Computed values

According to GGA-PBEsol, the point defect Nb_Si in cubic perovskite SrSiO3 (12.5% Nb-doped) has a total spin moment ms of the cell of 1 Bohr magnetons and a max. atomic spin moment ms of 0.502 Bohr magnetons.
According to AM05, monoclinic intermetallic Mo4Pd3Pt5 (C2, no. 5) (remark: doubtful: it includes the strain energy of another functional's geometry) has a mixing enthalpy with respect to Immm MoPt2 and Immm MoPd2 of -16.50 meV/atom.